Q: What does rev-vdW-DF2 give for Rh(CH3CH(CH2)CH3)F3 adsorbed on Al/Rh-terminated RhAl(110)?
A: The shortest rhodium-rhodium bond from adsorbate to surface is 2.52 Å, the shortest adsorbate-to-substrate F–Al bond distance is 1.76 Å, the internal Rh-C bond length of the adsorbate is 2.00 Å, the longest C-C bond length in the adsorbate is 1.53 Å, the internal C-H bond length of the adsorbate is 1.14 Å and the longest Rh-F bond length in the adsorbate is 2.34 Å.

Task: estimate the rev-vdW-DF2 result for Rh(cyclo[CCHCHCHCH])(cod) adsorbed on Rh(111) (cod: 1,5-cyclooctadiene).
Answer: shortest rhodium-rhodium bond from adsorbate to surface 2.65 Å, shortest adsorbate-to-substrate C–Rh bond distance 2.04 Å, longest Rh-C bond length in the adsorbate 2.34 Å and longest C-C bond length in the adsorbate 1.54 Å